HSE12s run on Na6OTe2 [P-3m1], (10-10) face, 5.9 Å slab finished: valence band maximum below the vacuum level = 4.93 eV
rMGGAC run on RuPtP [F-43m], (110) surface, 3.9 Å film finished: near-Fermi-level density of states (DOS, window half-width ≈ 0.2 eV) = 1.125 states/eV per atom